Q: What does HSE06 give for a film with its surfaces parallel to the (110) planes of NbRh2Al3 (roughly 8 angstroms thick, using the ordered phase's crystallographic axes, outermost aluminum atoms replaced by silver)?
A: The work function is 4.5 eV.

Q: What does r2SCAN give for tetragonal CaZnPtGe2(100) surface [I-4m2, tetragonal] (film 4.2 angstroms in thickness) (remark: doubtful)?
A: The density of states within about 0.2 eV of the Fermi level is 0.353 states/eV per atom.

Task: estimate the rev-vdW-DF2 result for a freestanding sheet of monoclinic BaBi2O4 [C2/m, monoclinic] (2L).
Answer: ionization potential 4.6 eV

Q: What does v2-sregTM give for a (010) film of YPt2In (about 9 Å thick (on the ordered crystal's own axes))?
A: The work function is 4.2 eV.

Q: What does r2SCAN give for the (010) surface of La2NiRuO6 [P21/c] (11.3 Å film)?
A: The magnetic moment is 0.4 μB/atom.

Q: What does BEEF-vdW give for a freestanding sheet of monoclinic TaPtS2Se2 [Cm, monoclinic] (2L)?
A: The density of states within about 0.2 eV of the Fermi level is 0.668 states/eV per atom.

Task: estimate the SevenNet-l3i5 (machine-learned potential) result for Ti_i⁰ in tetragonal ordered Zr0.25Ti0.75O2 [P-4m2, tetragonal] (48-atom cell, μ_i = μ_i(pure element)).
Answer: formation energy -0.5 eV

Task: estimate the OFR2 result for rhombohedral SrIrZn2 [R-3m, rhombohedral] (remark: doubtful: it includes the strain energy of another functional's geometry).
Answer: formation energy -0.3 eV/atom

Q: What does LC-ωPBE give for cubic Sr2AlNbO6 [Fm-3m, cubic]?
A: The calculated widest gap near the Fermi level is 10.20 eV and the calculated gap between filled and empty levels is 10.20 eV.

Q: What does CAM-B3LYP give for In4AsPSb2 [I-4]?
A: The volume is 31 Å³/atom.

Task: estimate the HSE06 result for a neutral F vacancy (3-fold site) in CsMnF4 [P4/n] (24-atom cell).
Answer: mean outward shift of the defect site's first shell of neighbours 0.117 Å and largest shift of a host atom 2.572 Å

Task: estimate the PBEsol result for a neutral H interstitial in Mg3MnN3 [P-3] (42-atom cell).
Answer: net spin moment of the cell 1 μB and largest spin moment on one atom 1.744 μB

Q: What does v2-sregTM give for Si_Ga (5-fold site) in orthorhombic Sr2MgGa3Al4 [C222, orthorhombic] (1 in every 9 substituted)?
A: The density of states within about 0.4 eV of the Fermi level is 0.282 states/eV per atom.

Q: What does HSE06 give for Rh2Al3 [P-3m1] (remark: doubtful: it includes the strain energy of another functional's geometry)?
A: The formation energy is -1.0 eV/atom.

Task: estimate the r2SCAN result for monoclinic Nb2Al3(110) surface [C2/m, monoclinic] (film 9.7 angstroms in thickness).
Answer: density of states within about 0.2 eV of the Fermi level 0.543 states/eV per atom

Q: What does r2SCAN give for As_Al (11-fold site) in δ-Al3Ni2 (1 in every 18 substituted)?
A: The substitution energy is 0.6 eV.

Q: What does r2SCAN+rVV10 give for Sb substituting for Ir in Cs2IrClBr5 [I4mm] (1 in 4)?
A: The substitution energy is -1.6 eV.

Q: What does PBEsol give for cubic Mg2YAg [F-43m, cubic]?
A: The volume is 22 Å³/atom.

Q: What does r2SCAN+D3(BJ) give for vanadium incorporated on the cadmium sublattice (site 1 of 6) in rhombohedral MgCd6Te7 [R3m, rhombohedral] (1 in every 18 substituted)?
A: The net spin moment of the cell is 3 μB and the largest spin moment on one atom is 2.675 μB.

Q: What does r2SCAN give for a film with its surfaces parallel to the (100) planes of CaRuCuSi2 (with a thickness of about 8 Å)?
A: The density of states within about 0.2 eV of the Fermi level is 0.576 states/eV per atom.

Q: What does PBEsol give for a film with its surfaces parallel to the (100) planes of Nb2In5 (about 10 Å thick, with gallium in place of the outermost indium)?
A: The density of states within about 0.2 eV of the Fermi level is 0.797 states/eV per atom.

Task: estimate the MS-B86bl result for P_S (4-fold site) in rhombohedral Rh3S8 [R-3, rhombohedral] (1 in every 24 substituted) (remark: doubtful: it includes the strain energy of another functional's geometry).
Answer: substitution energy -1.4 eV

Q: What does r2SCAN give for B_i⁰ in tetragonal Hf2AgCu [P4mm, tetragonal] (32-atom cell, μ_i = μ_i(pure element))?
A: The formation energy is 0.5 eV.

Q: What does TM give for Lu_Sc (next to 3 La and 9 Sc) in rhombohedral La2Sc3 [R-3m, rhombohedral] (1 in every 21 substituted) (remark: doubtful: it includes the strain energy of another functional's geometry)?
A: The substitution energy is 0.0 eV.

Task: estimate the vdW-DF2 result for monoclinic TiMo3S7Se [Pm, monoclinic].
Answer: density of states within about 0.4 eV of the Fermi level 0.334 states/eV per atom

Q: What does LDA give for trigonal ordered Hf0.375Zr0.625N [P3m1, trigonal]?
A: The density of states within about 0.4 eV of the Fermi level is 0.268 states/eV per atom.

Task: estimate the rVV10 result for V_W⁰ (8-fold site) in orthorhombic W6PCl17 [Imm2, orthorhombic] (simulation box of 24 atoms).
Answer: net spin moment of the cell 0.003 μB and largest spin moment on one atom 0.119 μB

Q: What does EV93 give for monoclinic CdAl4SbAsP2Se [Pm, monoclinic]?
A: The hole mass (harmonic mean over directions) is 0.346 m_e.

Q: What does optB88-vdW give for triclinic ordered ReS0.5Se0.5Te [P-1, triclinic] (remark: doubtful: it includes the strain energy of another functional's geometry)?
A: The formation energy is -0.2 eV/atom.

Q: What does HSE06 give for trigonal ordered In0.5Al0.5P0.75As0.25(11-20) surface [P3m1, trigonal] (film 4.0 angstroms in thickness)?
A: The ionization potential is 6.2 eV.

Q: What does PBEsol give for a film with its surfaces parallel to the (100) planes of TiGeO4 (roughly 9 angstroms thick, using the ordered phase's crystallographic axes, outermost titanium atoms replaced by tin)?
A: The electron affinity is 4.8 eV.

Task: estimate the HSEsol result for a film with its surfaces parallel to the (0001) planes of HfSi2 (about 11 Å thick, with vanadium in place of the outermost hafnium).
Answer: density of states within about 0.2 eV of the Fermi level 0.264 states/eV per atom, spin polarisation near the Fermi level -21.48 % and largest spin moment on one atom 1.788 μB